Computed values

| formula | symmetry | case | method | remark | result |
|---|---|---|---|---|---|
| Ga3Al5P4As4 | R3m | neutral As vacancy (next to 4 Al), 48-atom cell | DFT-HSE06 | doubtful | computed maximum gap around the Fermi energy 0.506 eV; net μ_spin per cell 1 μB; maximum site-projected spin moment 0.070 μB |
| Pb₂SnSeTe₂ | P1 | neutral missing Se atom (next to 3 Pb and 3 Sn), 24-atom host supercell | M06-SX | - | computed maximum gap around the Fermi energy 0.259 eV; computed ε(lowest unoccupied) − ε(highest occupied) 0.259 eV |
| Fr2MnCl4 | I4/mmm | neutral Mn vacancy, 28-atom cell | DFT-PBEsol | - | computed maximum gap around the Fermi energy 0.602 eV; computed ε(lowest unoccupied) − ε(highest occupied) 0.062 eV |
| AgCuIn₂Se₂Te₂ | C2 | - | HISS | - | computed maximum gap around the Fermi energy 1.261 eV; computed ε(lowest unoccupied) − ε(highest occupied) 1.261 eV |
| chalcopyrite-type CuPN₂ | - | substitutional Rh on the P site, 10% Rh substitution | DSH | doubtful | computed maximum gap around the Fermi energy 1.919 eV |
| AgNi₂GaF₈ | Cmmm | - | DFT-r2SCAN | doubtful | computed maximum gap around the Fermi energy 1.171 eV; computed ε(lowest unoccupied) − ε(highest occupied) 1.171 eV |
| Ga₂AlNP₂ | I-4m2 | substitutional In on the Al site, 1/5 substitution | HISS | - | computed maximum gap around the Fermi energy 1.821 eV; computed ε(lowest unoccupied) − ε(highest occupied) 1.821 eV |
| ordered Sn₀.₅Si₀.₅O₂ | Cmmm | neutral H in an interstitial position, 24-atom host supercell | DFT-r2SCAN | - | computed maximum gap around the Fermi energy 2.899 eV; computed ε(lowest unoccupied) − ε(highest occupied) 0.000 eV |